With ωB97X-D3(BJ), we obtain for the gas-phase reaction Hf(N(CH3)2)3Cp + Si(NH2)4 → Hf(N(CH3)2)2(NH2)Cp + Si(NH2)3(N(CH3)2) (second reactant: a molecular model of an amino group; surface modeled: silicon nitride) a newly formed Hf–N bond distance in product 1 of 2.07 Å, a BO_Mayer(Hf–N) of the new bond in product 1 of 1.12, a first product's Hirshfeld charge on hafnium of 0.62 e, a Si–N internuclear separation for the new bond in the second-listed product of 1.72 Å, a MBO(Si–N) for the new bond in the second product of 1.11 and a net charge on Si in the second product from Hirshfeld population analysis of 0.47 e.